Computed values

At the r2SCAN+rVV10 level, monolayer SnO on Mo(110) shows a work per unit area to rigidly separate the interface of 1.76 J m-2, a vertical separation d_z at the interface of 2.57 angstrom, a work function Φ of the contact of 4.68 eV and a change in E_vac after adding the 2D layer of -0.688 eV. At the r2SCAN with hybrid band edges level, the a-P₀.₇Zr₀.₃O₂.₃₅–4H-SiC interface (remark: a learned potential made the glass; this method failed a lab check: barrier for electrons) shows a conduction-band edge of P₀.₇Zr₀.₃O₂.₃₅ above that of 4H-SiC of 2.92 eV. According to r2SCAN+rVV10 with HSE06 band edges, a film of rock-salt CdO(100) on rhombohedral RbLaO₂(101̄4) has a valence-band edge of CdO above that of RbLaO₂ of 0.0269 eV and a conduction-band edge of CdO above that of RbLaO₂ of -3.84 eV. According to r2SCAN+rVV10, Cmcm HfGe2(001) on R-3c InF3(01-12) (remark: this method failed a lab check: work of separation) has a work of separation (WoS) of 1.17 J m-2. According to r2SCAN+rVV10 with HSE06 band edges, a film of cubic SrO(100) on tetragonal ZnP₂(001) has a valence-band edge of SrO above that of ZnP₂ of -1.70 eV and a conduction-band edge of SrO above that of ZnP₂ of 0.954 eV. At the r²SCAN level, TiTa₃ (Immm) (partner: MgO(001), face: (1 1 0)) shows a r2SCAN-calculated adhesion work W_adh at the interface with MgO(001) of 1.48 J m-2 and a r2SCAN adhesion-to-cohesion ratio on the (001) surface of MgO of 0.28. At the dielectric-dependent PBE0 level, the a-BLaO₃–4H-SiC interface (remark: a learned potential made the glass) shows a computed E_g of the dielectric of 6.77 eV. According to r²SCAN, CaF2-type nickel disilicide has a shear elastic modulus of 58 GPa and a modulus of elasticity in tension of 156 GPa.